Compound  Space group  Case  Method  Remark  Result
Cd6SSeTe4  P3m1  -  MACE-MPA-0 (machine-learned potential)  without LO-TO splitting  top zone-centre optical mode 241 1/cm
HfVPb₃S₁₀  P3m1  same cell size and shape as HfVSn₃S₁₀  LDA  -  density of states N(E) averaged over approximately E_F ± 0.4 eV 0.320 states/eV per atom; degree of spin polarisation around E_F 47.91 %; largest atomic spin magnetic moment 1.212 μB
ordered NaGaSe₀.₅Te₁.₅  Fmm2  -  LAK  -  theoretical band gap 0.91 eV
U2RuGa8  P4/mmm  +2.4% uniaxial strain along [001]  r²SCAN  not the ground state  density of states N(E) averaged over approximately E_F ± 0.4 eV 0.525 states/eV per atom; degree of spin polarisation around E_F 19.88 %; largest atomic spin magnetic moment 2.316 μB
CsHg₂AlTe₄  I222  -  HSE06  doubtful  hole effective mass (harmonic mean over directions) 1.090 m₀
SrCo₂Al₉  P6/mmm  -  PBEsol+SOC  -  density of states N(E) averaged over approximately E_F ± 0.4 eV 0.205 states/eV per atom
PbTaNO₂  P4mm  -  SCAN  doubtful  effective mass of electrons 0.58 m₀
BaZrIrAl  F-43m  -  WC  doubtful: the cell is unstable against strain in DFT  elastic stiffness coefficient c11 140.7 GPa; elastic stiffness coefficient c12 87.76 GPa; elastic stiffness coefficient c44 -19.48 GPa
BaFeTeO₆  P312  -  PET-OMat-S+D3(BJ) (machine-learned potential)  without LO-TO splitting  top zone-centre optical mode 664 1/cm
Sr₂MgGa₂As₄  C2/m  -  HSE06  doubtful: it includes the strain energy of another functional's geometry  E_form -0.81 eV per atom
PdAuAl₂  P4/mmm  -  HSE06  doubtful: it includes the strain energy of another functional's geometry  E_form -0.67 eV per atom
Pt2CuAl4  I4/mmm  -  r2SCAN+rVV10  -  density of states N(E) averaged over approximately E_F ± 0.2 eV 0.294 states/eV per atom
SrCa2WN4  Pmn21  -  TASK  -  median photon energy hν for optical transitions 7.709 eV
MgTi₂Pt₉  P4/mmm  -  EAM (force field)  without LO-TO splitting  top zone-centre optical mode 364 1/cm
TlVF₈  Amm2  -  PBEsol  -  median photon energy hν for optical transitions 5.423 eV
CuNbO₃  C2/m  +1.5% uniaxial deformation along [001], cell otherwise fixed  r²SCAN  -  mean nearest-neighbour distance 1.851 Å; min. Cu–1NN distance 1.805 Å; longest Cu bond length in the first coordination shell 1.888 Å
Rb₂LiScH₆  Fm-3m  -  HSE06  -  effective mass of electrons 0.77 m₀
Zr₂Sn  I4/mcm  -  r²SCAN  -  E_form -0.51 eV per atom
C3Se8  P-1  at 1 GPa  r2SCAN+D3(BJ)  -  lattice parameter a 4.349 Å; b 9.609 Å; c lattice constant 12.17 Å; crystal density 4.510 g/cm3; mean nearest-neighbour distance 1.903 Å; mean first-shell distance at the Se site 2.100 Å
ScTa4Fe5  P4/mmm  -  PBEsol  -  mean atomic volume 14.0 Å^3/atom
RbNa2Au3BiAs  R3m  -  ωB97X  -  theoretical band gap 4.42 eV
Ba₉Ge₄O  I4/m  +1.5% [001] uniaxial strain  HSE06  -  theoretical minimum vertical band gap 0.501 eV; strain energy 1.021 meV/atom; uniaxial stress (+ tensile, − compressive) 0.627 GPa
NbPtCu4  F-43m  +2.4% biaxial strain in the (001) plane  r²SCAN  -  mean atomic volume 13.2 Å^3/atom
AgPtAu₆  I4/mmm  -  r²SCAN  -  lattice parameter a 4.154 Å; c lattice constant 15.96 Å; crystal density 17.90 g/cm3; mean nearest-neighbour distance 2.861 Å; min. Ag–1NN distance 2.851 Å; longest Ag bond length in the first coordination shell 2.938 Å